When CeWO5 (space group C2/c) is calculated with r2SCAN, the field gradient Vzz (Ce) is -15.3 ×10²¹ V/m², the field gradient's asymmetry (Ce) is 0.70, the field gradient Vzz (W) is 28.3 ×10²¹ V/m² and the field gradient's asymmetry (W) is 0.54.

When Tl3LaPr2Te6 (space group C2/m, No. 12) is calculated with r2SCAN+rVV10 shifted to the HSE06 gap, the refractive index at long wavelengths is 2.95, the electronic permittivity is 8.68, the refractive index at 589 nm is 3.43, the birefringence at long wavelengths is 0.004, the birefringence at 589 nm is 0.012 and the onset of direct absorption at 1 per μm is 2.28 eV.

We ran r2SCAN+rVV10 on Ag2WSe4 (space group I-42m) and found that its hole mass (in the ab plane) is 0.75 m_e and its hole mass (along c) is 22 m_e.

When Pt2SnSb3 (space group Pm) is calculated with r2SCAN, the mean Bader charge (Pt) is -0.99 e, the mean Bader charge (Sn) is 0.70 e and the mean Bader charge (Sb) is 0.43 e.

When BaIrAl9 (space group P6_3/mmc, No. 194) is calculated with r2SCAN, the mean interband ε2 from 800 to 2500 nm is 46.

We ran r2SCAN+rVV10 on MgZnTe2 (space group I-42d, No. 122) and found that its calculated least direct gap is 2.44 eV and its calculated band gap with spin-orbit coupling is 2.18 eV.

We ran r2SCAN on Cs2AgH3 (space group C2/c, No. 15) and found that its shear modulus is 5.0 GPa, its Young's modulus is 12.9 GPa, its Poisson ratio is 0.31, its density is 4.00 g/cm³, its hydrostatic bulk modulus is 11.0 GPa and its universal anisotropy index is 0.77.

We ran r2SCAN+U+rVV10 shifted to the HSE06 gap on VF4 (vanadium tetrafluoride) (space group P2_1/c, No. 14) and found that its refractive index at 589 nm (at 6° from c) is 1.60, its refractive index at 589 nm (along b) is 1.65 and its refractive index at 589 nm (nearly perpendicular to the bc plane) is 1.88.

We ran HSE06 on AgZrGe2O7 (space group C2) and found that its calculated least direct gap is 2.21 eV.

When KCoRhF6 (space group P312, No. 149) is calculated with r2SCAN+U, the mean electron effective mass is 14.00 m_e.

When LaAu9Zn3 (space group C2/m) is calculated with r2SCAN, the states at the Fermi level is 0.33 per eV per atom.

When HfPdPtIn (space group F-43m, No. 216) is calculated with r2SCAN, the mean Bader basin volume (Hf) is 13.0 Å³, the mean Bader basin volume (Pd) is 18.8 Å³, the mean Bader basin volume (Pt) is 22.7 Å³ and the mean Bader basin volume (In) is 16.1 Å³.

When Mg2Ir3Ge2 (space group R-3m, No. 166) is calculated with r2SCAN, the wavelength (dip in reflectance) is 730 nm and the reflectance (dip in reflectance) is 48 %.

We ran r2SCAN+U+rVV10 shifted to the HSE06 gap on bobjonesite (VO(SO4)·3H2O) and found that its refractive index at 589 nm (perpendicular to the bc plane) is 1.59, its refractive index at 589 nm (along b) is 1.63 and its refractive index at 589 nm (along c) is 1.69.

When ZnSb2O6 (space group P42/mnm) is calculated with r2SCAN, the mean Bader basin volume (Zn) is 8.5 Å³, the mean Bader basin volume (Sb) is 9.0 Å³ and the mean Bader basin volume (O) is 12.6 Å³.

When HfTa3C4 (space group Pm-3m, No. 221) is calculated with r2SCAN, the shear modulus is 228 GPa, the Young's modulus is 551 GPa, the Poisson ratio is 0.21, the density is 14 g/cm³, the hydrostatic bulk modulus is 316 GPa and the universal anisotropy index is 0.17.

We ran r2SCAN+U on Fe4O5F3 (space group P1, No. 1) and found that its hole mass (along b) is 1.9 m_e and its hole mass (at 23° from [10−1]) is 22 m_e.

We ran r2SCAN shifted to the HSE06 gap on Er2HfS5 (space group Pnma) and found that its refractive index at 589 nm (along a) is 2.96, its refractive index at 589 nm (along b) is 3.03 and its refractive index at 589 nm (along c) is 2.97.

When Ba6P3Br2Cl (space group P-3m1) is calculated with r2SCAN+rVV10 shifted to the HSE06 gap, the refractive index at 589 nm (across c) is 2.69 and the refractive index at 589 nm (along c) is 2.64.

When RbErGeBr6 (space group P312, No. 149) is calculated with r2SCAN+rVV10 shifted to the HSE06 gap, the refractive index at long wavelengths is 1.91, the electronic permittivity is 3.66, the refractive index at 589 nm is 1.98, the birefringence at long wavelengths is 0.045, the birefringence at 589 nm is 0.058 and the Abbe number is 18.

We ran r2SCAN+rVV10 shifted to the HSE06 gap on CsNb4Br11 (space group Pmma, No. 51) and found that its refractive index at 589 nm (along a) is 2.26, its refractive index at 589 nm (along b) is 2.80 and its refractive index at 589 nm (along c) is 2.25.

We ran r2SCAN on Pt6Cu5In (space group P2/m, No. 10) and found that its colour CIELAB (L*) is 80, its colour CIELAB (a*) is 3, its colour CIELAB (b*) is 1 and its colour CIELAB (C*) is 3.

We ran r2SCAN+rVV10 on RbKBi2S4 (space group C2, No. 5) and found that its volume is 30.6 Å³/atom.

We ran r2SCAN on CuCmS2 (space group P2_1/c, No. 14) and found that its largest spin moment within a sphere is 6.69 μB and its best other order less best altermagnet is -0.9 meV per magnetic atom.

When C21H15ClO (space group Cc) is calculated with r2SCAN + SOC, the valence spin splitting is 0.00 meV and the conduction spin splitting is 0.00 meV.

When Rb2SbCl3F2 (space group P-1, No. 2) is calculated with r2SCAN+rVV10, the nearest neighbours (Sb–F) is 1.96 Å, the nearest neighbours (Sb–Cl) is 2.65 Å and the nearest neighbours (Rb–F) is 2.98 Å.

When AgSn2Bi (space group Cmcm, No. 63) is calculated with r2SCAN+rVV10, the nearest neighbours (Ag–Sn) is 2.97 Å and the nearest neighbours (Ag–Bi) is 3.02 Å.

We ran r2SCAN on Ca4Pd4Sn3 (space group C2/c) and found that its mean Bader basin volume (Ca) is 14.7 Å³, its mean Bader basin volume (Pd) is 27.3 Å³ and its mean Bader basin volume (Sn) is 29.1 Å³.

We ran r2SCAN on NbNiRhPt (space group I-4m2) and found that its states at Fermi level with spin-orbit coupling is 0.79 per eV per atom and its cohesive energy with spin-orbit coupling is 5.87 eV/atom.

We ran r2SCAN on BaAg10In2 (space group Fmmm) and found that its interband ε2 (3 eV) is 3.9 and its interband ε2 (5 eV) is 4.5.

When VFe4AlSi2 (space group R-3m) is calculated with r2SCAN, the elastic constant (C11) is 499 GPa, the elastic constant (C12) is 145 GPa, the elastic constant (C13) is 145 GPa, the elastic constant (C33) is 492 GPa, the elastic constant (C44) is 174 GPa and the elastic constant (C14) is 0.2 GPa.

We ran r2SCAN on LuFeC2 (space group Amm2, No. 38) and found that its mean Bader basin volume (Lu) is 12.7 Å³, its mean Bader basin volume (Fe) is 12.0 Å³ and its mean Bader basin volume (C) is 10.8 Å³.